According to DFT (r2SCAN), La2CoPdC (P4/mmm) has a B$_0$ of 101 GPa. At the DFT (r2SCAN) level, LiAlS$_2$ (I$\bar{4}$2d) shows a B$_0$ of 49 GPa. At the PET-OMat-S (machine-learned potential) level, Cu$_4$Rh$_2$Al$_9$ (R3) shows a B$_0$ of 114 GPa. According to DFT-PBEsol, BaPdO3 (C2/m) has a B$_0$ of 83 GPa.